formula	symmetry	system	theory	remark	result
Hg2Te2SeS3	Cm	-	HSE06+D3	-	D_calc 6.632 g cm⁻³; ⟨dNN⟩ 2.471 Å; cell parameter a 14.09 Å; cell length b 3.845 Å; lattice parameter c 7.901 Å; β (conventional cell) 103.4 °
Na2SiSeO6	R3, No. 146	-	M11-L	-	theoretical E_gap 3.59 eV
GaMgTlI2Br4	C2, No. 5	constrained to the TlMgInI2Br4 lattice	DFT (r2SCAN)	-	⟨dNN⟩ 2.731 Å; average nearest-neighbor distance at the 6-coordinate Ga site 2.660 Å
Bi2S2Te	I4/mmm	-	SG4	-	volume per atom 26.4 A^3/atom
ZnCu2I4	P-42m, No. 111	-	GFN1-xTB (tight binding)	-	average electron effective mass 0.25 m0
RuCaSi2	P4/mmm, No. 123	-	PBEsol+DMFT	-	max. long-lived d moment (PM state) 0.209 μB; highest instantaneous on-site magnetic moment of the d electrons 1.434 μB; quasiparticle mass enhancement 1/Z 1.187
AlGa2NSb2	P3m1, No. 156	-	LAK	-	N(E) within ~0.2 eV of EF 0.160 states/eV per atom
ordered ZrTiSi0.75Ge0.25	I4mm, No. 107	-	vdW-DF-cx	doubtful: it includes the strain energy of another functional's geometry	E_mix (ref. ZrTiSi and ZrTiGe, both P4/nmm) 0.026 meV/atom